Computed values

orthorhombic SnCoFeCuGe in Pmma | PET-OMat-S (machine-learned potential) (remark: doubtful: the cell and its end members may not have kept one structure) | ΔH_mix relative to CuFeCoGe2 (Pmma) and CuFeCoSn2 (Pmma): 21.52 meV per atom